GGA-PBEsol run on Sn hopping along the Ir/TiN coincidence interface (Ir(111) ∥ TiN(111), Ti-terminated), lattices matched 16:13 by surface cells, in-plane rotation 13.9°, TiN lattice strained to fit by 0.8% and 0.8% (remark: the same calculation in r2SCAN missed its lab check; an idealized interface; metastable, as the host can rebuild around the defect) finished: Sn_Ir–V_Ir pair migration barrier along [-101] = 2.74 eV, Sn_Ir–V_Ir pair migration barrier along [1-21] = 2.74 eV